Calculated properties

DFT-r2SCAN gives the neutral Pd vacancy (next to 2 Ag and 10 Pd) in Pd7Ag in Fm-3m, No. 225 (periodic cell with 32 atoms) an average outward movement of the atoms coordinating the defect site of -0.042 angstrom and a largest displacement of a host atom of 0.075 angstrom. DFT-r2SCAN gives a neutral Zn antisite on the Cd site (site 1 of 2) in Cd3ZnS2Se2 in Cmm2, No. 35 (periodic cell with 32 atoms) an average outward movement of the atoms coordinating the defect site of -0.163 angstrom and a largest displacement of a host atom of 0.169 angstrom. DFT-r2SCAN predicts that a neutral Pt-on-Al antisite in HfPtAl in P31m (27-atom cell) has an average outward movement of the atoms coordinating the defect site of 0.000 angstrom and a largest displacement of a host atom of 0.246 angstrom. DFT-r2SCAN predicts that the neutral Hf vacancy in HfTiMoNi in P4mm, No. 99 (periodic cell with 32 atoms) has an average outward movement of the atoms coordinating the defect site of -0.010 angstrom and a largest displacement of a host atom of 0.145 angstrom. DFT-r2SCAN predicts that the neutral Cd vacancy (site 1 of 2) in Cd2Zn2S3Se in R3m, No. 160 (periodic cell with 32 atoms) has an average outward movement of the atoms coordinating the defect site of -0.095 angstrom and a largest displacement of a host atom of 0.143 angstrom. DFT-r2SCAN predicts that a neutral C vacancy (site 2 of 7) in Hf3Nb3TiC7 in Cm (42-atom cell) has an average outward movement of the atoms coordinating the defect site of 0.147 angstrom and a largest displacement of a host atom of 0.157 angstrom. DFT-r2SCAN predicts that a neutral Ti vacancy (site 5 of 5) in ZrTi7C4 in Pm (36-atom cell) has an average outward movement of the atoms coordinating the defect site of 0.101 angstrom and a largest displacement of a host atom of 0.110 angstrom. DFT-r2SCAN gives a neutral Cs vacancy in CsNa2CuO2 in I4/mmm (30-atom cell) an average outward movement of the atoms coordinating the defect site of -0.071 angstrom and a largest displacement of a host atom of 0.208 angstrom. DFT-r2SCAN gives a neutral Sb antisite on the Se site in CrSbSe in P213, No. 198 (periodic cell with 24 atoms) an average outward movement of the atoms coordinating the defect site of 0.085 angstrom and a largest displacement of a host atom of 0.087 angstrom. DFT-r2SCAN gives the neutral Zn vacancy in ZnAl2SeTe3 in P1, No. 1 (periodic cell with 35 atoms) an average outward movement of the atoms coordinating the defect site of -0.098 angstrom and a largest displacement of a host atom of 0.483 angstrom. DFT-r2SCAN predicts that a neutral Ag antisite on the Na site (site 1 of 2) in Na2ScAgF6 in R3, No. 146 (periodic cell with 30 atoms) has an average outward movement of the atoms coordinating the defect site of 0.126 angstrom and a largest displacement of a host atom of 0.186 angstrom. DFT-r2SCAN gives the neutral Cd vacancy (site 4 of 5) in Cd5ZnSTe5 in P3m1, No. 156 (periodic cell with 36 atoms) an average outward movement of the atoms coordinating the defect site of 0.091 angstrom and a largest displacement of a host atom of 0.368 angstrom.